Calculated properties

- ZrSiGe (space group F222, No. 22), using the TiSiGe cell parameters: DFT (LDA) DOS near EF (about ±0.2 eV) 0.312 states/eV per atom
- Al2PAs (space group Pmn21, No. 31), -0.8% (001) biaxial strain: DFT-PBEsol strain energy 1.578 meV/atom, avg. in-plane stress (+ = tension) -1.429 GPa
- Sn2HfTiO6 (space group Amm2), -2.4% uniaxial strain along [001]: revPBE conduction-band effective mass 0.98 mₑ
- Cd2SnGeAs4 (space group P1): LAK (remark: doubtful: it includes the strain energy of another functional's geometry) enthalpy of formation -0.12 eV atom⁻¹
- Cd2SSe (space group P3m1, No. 156), P3m1 ordering, 50% unlike pairs: MACE-MPA-0 (machine-learned potential) volume per atom 28.2 Å³/atom
- TaSiC2 (space group P3m1), +4.5% biaxial strain in the (0001) plane, other dimensions held: DFT (LDA) DOS near EF (about ±0.2 eV) 0.509 states/eV per atom, Fermi velocity averaged over the Fermi surface 3.318 10⁵ m/s
- Fe3NiC (space group Pm-3m): DFT-PBEsol enthalpy of formation 0.08 eV atom⁻¹
- Y2Pt2SiTe (space group R3m, No. 160): LAK (remark: doubtful: it includes the strain energy of another functional's geometry) enthalpy of formation -1.11 eV atom⁻¹